{"formula": "tetragonal Ba2OSc2Si2", "sg": "No. 139", "xc": "HSE06", "calculated bandgap [eV]": 0.00}
{"formula": "triclinic CdK2O10Se2", "sg": "No. 2", "xc": "HSE06", "calculated bandgap [eV]": 4.00}
{"formula": "GeO", "sg": "I4/m", "xc": "r2SCAN+rVV10", "calculated bandgap [eV]": 1.78}
{"formula": "monoclinic BiCl6Lu", "sg": "No. 5", "xc": "HSE06", "calculated bandgap [eV]": 5.01}
{"formula": "orthorhombic CeCsFeSe3", "sg": "No. 63", "xc": "HSE06", "calculated bandgap [eV]": 1.35}
{"formula": "C16H15AgClN3", "sg": "P-1", "xc": "HSE06", "calculated bandgap [eV]": 3.52}
{"formula": "monoclinic F8H2Na2Ru", "sg": "No. 12", "xc": "HSE06", "calculated bandgap [eV]": 2.57}
{"formula": "marcasite FeTe2", "sg": "Pnnm", "xc": "HSE06", "calculated bandgap [eV]": 1.09, "measured": "band gap 0.92 eV (marcasite, polycrystal, thermal gap, from data above 600 K)"}
{"formula": "Na2PmDyTe4", "sg": "P2/m", "xc": "HSE06", "remark": "4f levels left out", "calculated bandgap [eV]": 1.72}
{"formula": "monoclinic CdCl5MnRb", "sg": "No. 15", "xc": "HSE06", "calculated bandgap [eV]": 4.52}
{"formula": "Na2PuAlH8", "sg": "P2/m", "xc": "HSE06", "calculated bandgap [eV]": 1.46}
{"formula": "monoclinic CaLa3Mn4O10", "sg": "No. 7", "xc": "HSE06", "calculated bandgap [eV]": 1.80}